wurtzite GaN [P63mc], +2.25% shear strain between [1-100] and [11-20]; PET-MAD-S 1.6 (machine-learned potential); energy relative to the unstrained cell: 1.927 meV/atom; shear stress: 2.456 GPa
trigonal Cd<sub>3</sub>Zn<sub>3</sub>S<sub>2</sub>Te<sub>4</sub> [P3m1, #156], +1.12% shear, axes [1-100] and [0001]; r2SCAN meta-GGA; energy relative to the unstrained cell: 0.167 meV/atom; shear stress: 0.168 GPa
trigonal Ag<sub>3</sub>PO<sub>4</sub> [P-3m1, #164], uniaxially strained by +0.5% along [11-20]; r2SCAN meta-GGA; energy relative to the unstrained cell: 0.075 meV/atom; uniaxial stress, positive in tension: 0.355 GPa
monoclinic Ba<sub>2</sub>Y<sub>2</sub>O<sub>5</sub> [C2/m, #12], uniaxially strained by -1.5% along [100]; r2SCAN meta-GGA; energy relative to the unstrained cell: 1.452 meV/atom; uniaxial stress, positive in tension: -1.794 GPa
chalcostibite CuSbS2 [Pnma], -2.4% biaxial strain in the (001) plane; r²SCAN+D3(BJ)-ATM; energy relative to the unstrained cell: 8.592 meV/atom; mean in-plane stress, positive in tension: -2.860 GPa
orthorhombic ordered Sc<sub>0.75</sub>In<sub>0.25</sub>N [Pmmm, #47], (010) plane strained biaxially by -1.2%; PET-OMat-S+D3(BJ) (machine-learned potential); energy relative to the unstrained cell: 4.479 meV/atom; mean in-plane stress, positive in tension: -5.319 GPa
rhombohedral Sr<sub>2</sub>AsCl [R-3m, #166], (0001) biaxial strain, ε<sub>∥</sub> = +3%, ε<sub>⊥</sub> = 0; DFT-LDA; energy relative to the unstrained cell: 13.95 meV/atom; mean in-plane stress, positive in tension: 2.535 GPa
tetragonal MgAg<sub>2</sub>Cu [I4/mmm, #139], (110) biaxial strain, ε<sub>∥</sub> = +2.4%, ε<sub>⊥</sub> = 0; PET-OMAD-S (machine-learned potential); energy relative to the unstrained cell: 10.82 meV/atom; mean in-plane stress, positive in tension: 4.420 GPa
Be4SO3 [Amm2], +1% biaxial strain in the (001) plane; r²SCAN+D3(BJ); energy relative to the unstrained cell: 1.861 meV/atom; mean in-plane stress, positive in tension: 3.359 GPa
trigonal Cd<sub>4</sub>Hg<sub>2</sub>STe<sub>5</sub> [P3m1, #156], (0001) plane strained biaxially by +2%; TM; energy relative to the unstrained cell: 4.648 meV/atom; mean in-plane stress, positive in tension: 1.212 GPa
Mg2TiO4 [P-3m1], +3% shear strain between [1-100] and [0001]; MACE-MPA-0 (machine-learned potential); energy relative to the unstrained cell: 1.200 meV/atom; shear stress: 1.115 GPa
trigonal Sr<sub>2</sub>CN<sub>2</sub>F<sub>2</sub> [P-3m1, #164], under uniaxial strain of +1% in the [1-100] direction, other dimensions fixed; SevenNet-l3i5 (machine-learned potential); energy relative to the unstrained cell: 0.469 meV/atom; uniaxial stress, positive in tension: 0.863 GPa
dolomite-type SrMgC<sub>2</sub>O<sub>6</sub>, (0001) biaxial strain, ε<sub>∥</sub> = +2%, ε<sub>⊥</sub> = 0; r²SCAN+D3(BJ); energy relative to the unstrained cell: 7.344 meV/atom; mean in-plane stress, positive in tension: 4.948 GPa
monoclinic KRbMg<sub>3</sub>GeP<sub>4</sub> [P2, #3], uniaxially strained by -1.2% along [001]; PET-MAD-S 1.6+D3(BJ) (machine-learned potential); energy relative to the unstrained cell: 0.418 meV/atom; uniaxial stress, positive in tension: -0.453 GPa
monoclinic Sn<sub>7</sub>C [Pm, #6], +5.4% shear, axes [001] and [010]; SevenNet-l3i5 (machine-learned potential); energy relative to the unstrained cell: 2.627 meV/atom; shear stress: 0.507 GPa
orthorhombic ordered In<sub>0.6</sub>Al<sub>0.4</sub>P<sub>0.4</sub>As<sub>0.6</sub> [Imm2, #44], +1.5% shear, axes [100] and [001]; DFT (PBEsol); energy relative to the unstrained cell: 0.754 meV/atom; shear stress: 0.649 GPa
SnSi6C [P-42m], +1.2% biaxial strain in the (001) plane; DFT (PBEsol); energy relative to the unstrained cell: 2.475 meV/atom; mean in-plane stress, positive in tension: 1.704 GPa
trigonal CsPbTlCl<sub>6</sub> [P312, #149], (11-20) plane strained biaxially by -1%; DFT-LDA (remark: doubtful: it relaxed to a cell whose proportions differ from the given one's by over 8%); energy relative to the unstrained cell: 0.079 meV/atom; mean in-plane stress, positive in tension: -0.033 GPa
tetragonal ordered Mg<sub>0.5</sub>Cd<sub>0.5</sub>SiAs<sub>2</sub> [I-4, #82], uniaxially strained by +1.2% along [110]; DFT (PBEsol); energy relative to the unstrained cell: 0.758 meV/atom; uniaxial stress, positive in tension: 0.858 GPa
NaCl-type SrSe, (001) biaxial strain, ε<sub>∥</sub> = -3.6%, ε<sub>⊥</sub> = 0; r2SCAN meta-GGA; energy relative to the unstrained cell: 35.03 meV/atom; mean in-plane stress, positive in tension: -5.482 GPa
trigonal KCdSbCl<sub>6</sub> [P312, #149], (0001) biaxial strain, ε<sub>∥</sub> = -3%, ε<sub>⊥</sub> = 0; optPBE-vdW; energy relative to the unstrained cell: 12.35 meV/atom; mean in-plane stress, positive in tension: -1.942 GPa
Ruddlesden–Popper Sr<sub>3</sub>Ti<sub>2</sub>O<sub>7</sub> [I4/mmm, #139], (001) plane strained biaxially by +0.8%; r2SCAN meta-GGA; energy relative to the unstrained cell: 1.568 meV/atom; mean in-plane stress, positive in tension: 2.392 GPa
rhombohedral ordered Si<sub>0.5</sub>Ge<sub>0.125</sub>Sn<sub>0.375</sub> [R3m, #160], (0001) plane strained biaxially by +1%; HSE06 hybrid DFT; energy relative to the unstrained cell: 2.007 meV/atom; mean in-plane stress, positive in tension: 1.327 GPa
hexagonal ZnTe [P6<sub>4</sub>22, #181], (11-20) plane strained biaxially by -2.4%; WC; energy relative to the unstrained cell: 10.61 meV/atom; mean in-plane stress, positive in tension: -2.863 GPa
trigonal Li<sub>3</sub>YSc<sub>2</sub>S<sub>3</sub>Te<sub>3</sub> [P31m, #157], (10-10) plane strained biaxially by +1.6%; PET-OMAD-S (machine-learned potential); energy relative to the unstrained cell: 2.940 meV/atom; mean in-plane stress, positive in tension: 1.235 GPa
wurtzite CdO [P63mc], +4.5% biaxial strain in the (10-10) plane, other dimensions held; r²SCAN+D4; energy relative to the unstrained cell: 39.50 meV/atom; mean in-plane stress, positive in tension: 8.090 GPa
cubic ZrPtGe [F-43m, #216], (001) plane strained biaxially by -4.5%; r²SCAN-L; energy relative to the unstrained cell: 47.73 meV/atom; mean in-plane stress, positive in tension: -8.804 GPa
orthorhombic AgCu<sub>2</sub>PS<sub>4</sub> [Pmn2<sub>1</sub>, #31], (001) plane strained biaxially by -1.6%; PET-OMat-S (machine-learned potential); energy relative to the unstrained cell: 3.967 meV/atom; mean in-plane stress, positive in tension: -2.126 GPa
monoclinic Cd<sub>6</sub>SeS<sub>3</sub>Te<sub>2</sub> [C2, #5], +2.4% shear, axes [100] and [010]; r2SCAN meta-GGA; energy relative to the unstrained cell: 1.108 meV/atom; shear stress: 0.511 GPa
trigonal ordered Cd<sub>0.5</sub>Zn<sub>0.5</sub>Se<sub>0.5</sub>Te<sub>0.5</sub> [P3m1, #156], (0001) plane strained biaxially by -1.5%; DFT (PBEsol); energy relative to the unstrained cell: 3.515 meV/atom; mean in-plane stress, positive in tension: -1.362 GPa
In5P4Sb [Cm], +1% uniaxial strain along [100]; PET-OMAD-S+D3(BJ) (machine-learned potential); energy relative to the unstrained cell: 0.675 meV/atom; uniaxial stress, positive in tension: 0.853 GPa
CdHg3STe3 [Amm2], +1.6% biaxial strain in the (001) plane, other dimensions held; Stillinger-Weber (force field); energy relative to the unstrained cell: 5.205 meV/atom; mean in-plane stress, positive in tension: 1.585 GPa